Formula & System & Method & Result \\
\hline
clean Si(001)-2×1, with its top three layers of Ge & reaction Si2H6(g) → SiH3* + SiH3* (dissociative adsorption; the two halves go to the two atoms of one dimer) at whichever two nearby dimer atoms give the lowest path (bare Ge and bare Ge), 2.36 nm² cell & r2SCAN+rVV10 & length of the new Si-Ge bond in the product (shorter of two) 2.37 Å; length of the new Si-Ge bond in the product (longer of two) 2.38 Å \\
otherwise chlorine-covered germanium (001)-(2×1) surface & reaction SiH2Cl2(g) → SiHCl2* + H* (dissociative adsorption) at the two atoms of one dimer (bare Ge and bare Ge), 2.56 nm² supercell & r2SCAN+rVV10 & length of the new Si-Ge bond in the product 2.39 Å; length of the new H-Ge bond in the product 1.53 Å \\